DFT results

With LDA, we obtain for In₃Al₃Rh₂ [#26] (external pressure of 6 GPa) an average DOS within approximately ±0.4 eV of the Fermi level of 0.352 states/eV per atom.
Calculations on InB5P3As3 [Cm] (+4.5% shear strain between [100] and [010]) with r2SCAN yield an average DOS within approximately ±0.4 eV of the Fermi level of 0.112 states/eV per atom, an E_strain of 8.112 meV per atom and a shear stress τ of 3.936 GPa.
Calculations on NbMnFeGa [P-43m] with r2SCAN yield an average DOS within approximately ±0.4 eV of the Fermi level of 0.590 states/eV per atom, a spin polarisation of the electronic states near the Fermi level of -31.55 % and a max. atomic spin moment m_s of 3.515 μB.
With HSE06, we obtain for Ti₅Zr₃Si₈ [#6] an average DOS within approximately ±0.4 eV of the Fermi level of 0.249 states/eV per atom.